First-principles data

| formula | symmetry | case | functional | remark | result | measured |
|---|---|---|---|---|---|---|
| WBO3 | P6322 | - | r2SCAN+U | - | free path beyond which half of the heat is carried at 300 K by the Boltzmann equation in r2SCAN+U 99.7 nm; share of the heat-carrying phonons' scattering that is by four-phonon collisions at 300 K by the Boltzmann equation in r2SCAN+U 3.6 % | - |
| Ba2Y3Te4F2 | P-3m1 | - | r2SCAN+rVV10 | - | least plasma energy over polarisations 0.96 eV; ratio of the second-greatest to the greatest of the three principal plasma energies 1; share of sunlight that a flat surface absorbs 55 %; transmittance of daylight through a film 200 nm thick 12 %; plasmonic quality −ε1/ε2 at 555 nm 0.00; reflectance at 555 nm 8 % | - |
| ordered GeTe<sub>0.75</sub>Se<sub>0.25</sub> | Pm, No. 6 | - | r2SCAN+rVV10 | - | net magnetic moment 0.00 μB per atom | - |
| FeTcV<sub>2</sub> | Fm-3m, No. 225 | - | r²SCAN | - | volume 13.1 Å³ per atom | - |
| AlTe<sub>2</sub>Tl | I4/mcm, No. 140 | (100) slab | r2SCAN+rVV10 | - | surface energy 0.30 J/m² | - |
| ordered Ga<sub>0.75</sub>Al<sub>1.25</sub>O<sub>3</sub> | R-3, No. 148 | spin-restricted | HSE06 | - | volume 8.9 Å³ per atom | - |
| LuNdO<sub>6</sub>Sc<sub>2</sub> | Pmc2<sub>1</sub>, No. 26 | - | r²SCAN | - | density 6.75 g/cm³; energy above competing phases 33 meV/atom | - |
| La2Bi12O14(TeO3)4TeSe2 | Fmm2 | - | r2SCAN+rVV10 | - | density 8.19 g/cm³; energy above competing phases 9 meV/atom; cohesive energy 4.30 eV/atom | - |
| CMnPaSb | P4/nmm, No. 129 | - | r²SCAN | - | net magnetic moment 0.00 μB per atom | - |
| Cl<sub>12</sub>MnV<sub>5</sub> | P-3m1, No. 164 | - | r2SCAN+U+rVV10 | - | bulk modulus 28 GPa | - |
| Nb<sub>8</sub>O<sub>7</sub>Tc<sub>4</sub>V<sub>2</sub> | P4/mmm, No. 123 | - | r²SCAN | - | volume 13.1 Å³ per atom | - |
| PtTe2 | R-3m | (0001) surface | r2SCAN+rVV10 | - | surface energy 0.20 J/m² | - |
| TlI2 | P21/c | (010) surface | r2SCAN+rVV10 | perhaps lowered by a distortion | surface energy 0.18 J/m² | - |
| TiV2O7 | Pa-3 | - | r2SCAN+U+rVV10 | - | density 2.80 g/cm³; energy above competing phases 14 meV/atom | - |
| Cs2GeTe3 | C2/m | (11-1) surface | r2SCAN+rVV10 | - | surface energy 0.17 J/m² | - |
| Sn5PoTe4 | I4mm | (112) surface | r2SCAN+rVV10 | - | surface energy 0.36 J/m² | - |
| ordered In<sub>0.5</sub>Al<sub>0.5</sub>Sb | I-42d, No. 122 | - | HSE06 | - | volume 32.0 Å³ per atom | - |
| B<sub>2</sub>Mo<sub>4</sub>Ta<sub>5</sub> | Cmmm, No. 65 | - | r²SCAN | - | density 13.53 g/cm³; energy above competing phases 22 meV/atom; cohesive energy 7.23 eV/atom; states at Fermi level 0.43 per eV per atom | - |
| Mo3C2 | Pmn21 | - | r²SCAN | - | net magnetic moment 0.00 μB per atom | - |
| zinc-blende SnC | F-43m | - | HSE06 | - | net magnetic moment 0.00 μB per atom | - |
| B4 MgS | - | - | r2SCAN, of the electrons alone, at long wavelengths | - | birefringence 0.023; refractive index 1.939 | MgS (Fm-3m): refractive index = 2.268 (at 589 nm, 298 K) |
| Au<sub>2</sub>CaSi<sub>2</sub> | I4/mmm, No. 139 | - | PBEsol | - | net magnetic moment 0.00 μB per atom | - |
| As4 Br4 Cd5 Hg3 | P2/m, no. 10 | - | r2SCAN+rVV10 | - | volume 28.9 Å³ per atom | - |
| NiZn2 | Cmcm | - | r²SCAN | - | bulk modulus 146 GPa | - |